First-principles data

compound & symmetry & theory & magnetic moment per atom [μ_B/atom] \\
\hline
Rb2UZrO6 & P4mm, #99 & r2SCAN meta-GGA & 0.00 \\
YNi2 & I4/mmm, #139 & DFT (PBE) & 0.00 \\
YThScGa6 & P-6m2, #187 & r2SCAN meta-GGA & 0.00 \\
ThVB4 & Pbam, #55 & r2SCAN meta-GGA & 0.00 \\
Yb2ThS4 & I-42d & r2SCAN meta-GGA & 0.00 \\
Ag2CuTaS4 & P-42m, #111 & r2SCAN meta-GGA & 0.00 \\
Mg5HfAl2B4 & P-6m2, #187 & DFT (PBEsol) & 0.00 \\
Bi2HgTe4 & R-3m, #166 & vdW-DF-cx & 0.00 \\
potassium dichloroiodate(I) & Pbca, #61 & r²SCAN+rVV10 & 0.00 \\
Th2N2Se & P-3m1, #164 & HSE06 hybrid DFT & 0.00 \\
Na2HfSb2 & P-3m1 & r2SCAN meta-GGA & 0.00 \\
CsAuS2 & P4/mbm, #127 & r2SCAN meta-GGA & 0.00 \\
SnGe2N4 & Fd-3m & r2SCAN meta-GGA & 0.00 \\
Cs3Ge3SbCl12 & R3m, #160 & r²SCAN+rVV10 & 0.00 \\
Mg2ZnGa2 & P4/mbm, #127 & r2SCAN meta-GGA & 0.00 \\
RbAuP & Cmce, #64 & r2SCAN meta-GGA & 0.00 \\
Cs2GeBr2F4 & I4/mmm, #139 & DFT (PBEsol) & 0.00 \\
SrPd2H2 & P6/mmm, #191 & r2SCAN meta-GGA & 0.00 \\
Na2Ge2Si2O7 & P-3 & r²SCAN+rVV10 & 0.00 \\
CaMg4Tl2Ge & P4/mmm, #123 & r2SCAN meta-GGA & 0.00 \\
YPt4Ge12 & Im-3, #204 & r2SCAN meta-GGA & 0.00 \\
CaPtSi & Pnma, #62 & r²SCAN+rVV10 & 0.00 \\
PbZnF6 & R-3, #148 & r²SCAN+rVV10 & 0.00 \\
vacancy-ordered double perovskite rubidium hexabromotitanate(IV) & - & r2SCAN meta-GGA & 0.00 \\